Simulation summary

According to r2SCAN+rVV10, a Si atom (in H7NSi3; bonded to 3 H and N) of reacted trisilylamine (split into H8NSi3 (on Hf and O) and H (on Hf)) on bare monoclinic HfO2(001) (coverage 0.95 per nm²) (remark: the surface is metastable, as it has a lower form; other products may be lower) has a bond distance R(Si–H) of 1.48 Å, a bond distance R(Si–N) of 1.76 Å and a Δz above the uppermost heavy atom of the adsorbate-free surface of 3.0 Å. According to r2SCAN+rVV10, a Si atom (in C2H9N2Si; bonded to H and 2 N, and to O of the surface) of the adsorbed product of the step O-SiH(NMe2)2* + NH3 → O-SiH(NH2)(NMe2)* + HNMe2 (earlier: SiH(NMe2)3 binds at O-H and loses NMe2 as HNMe2) on silanol-terminated SiO2 (α-cristobalite, (101) face) with 4.9 single ≡Si–OH sites per nm² (surface coverage 0.61 nm⁻²) (remark: the product may have lower forms) has a bond distance R(Si–H) of 1.48 Å, a bond distance R(Si–N) of 1.73 Å, a distance from adsorbate Si to the bonded surface O atom of 1.61 Å and a Δz above the uppermost heavy atom of the adsorbate-free surface of 1.5 Å. At the r2SCAN+rVV10 level, a surface Si atom (bonded to H and 3 N; 0.3 Å below the adsorbate-free surface's top heavy atom) beside reacted SiH3(NiPr2) (split into C6H14NSi (on N and Si), H (on Si) and 2 × H (on N)) on adsorbate-free β-Si3N4(0001) (surface coverage 0.67 nm⁻²) (remark: the surface is metastable, as it has a lower form; other products may be lower) shows a bond distance R(Si–H) of 1.45 Å, a shortest Si–N bond length of 1.70 Å and a longest Si–N bond length of 1.78 Å.